cubic LiNbRuSi (F4̄3m) | r2SCAN0 | calculated smallest direct gap: 2.833 eV
thortveitite-type Mg2As2O7 (C2/m), -1% uniaxial strain along [010] | PBEsol0 | calculated smallest direct gap: 6.069 eV | median energy of the optical transitions: 13.36 eV
tetragonal KCd₂InS₄ (I4̄2m) | r2SCAN (remark: doubtful: it relaxed to a cell whose proportions differ from the given one's by over 8%) | calculated smallest direct gap: 1.546 eV
triclinic C₂₀H₁₇ClN₂O₄ (P1), P = 4.5 GPa | optB88-vdW | calculated smallest direct gap: 2.926 eV
monoclinic AgCd₂AlSe₄ (Cm), uniaxially strained by +3% along [100], zero transverse strain | HSE06 | calculated smallest direct gap: 1.100 eV | energy relative to the unstrained cell: 5.383 meV/atom | uniaxial stress, positive in tension: 2.216 GPa
tetragonal BaSr₂Ti₃O₉ (P4/mmm), (100)-plane biaxial strain: +1% | HSE06 | calculated smallest direct gap: 3.402 eV
Al2Ga4SbPAs4 (Cm) | HSE06 | calculated smallest direct gap: 1.384 eV | hole mass (harmonic mean over directions): 0.196 m_e
monoclinic Ga₆NP₃As₂ (Pm) | HSE06 | calculated smallest direct gap: 0.243 eV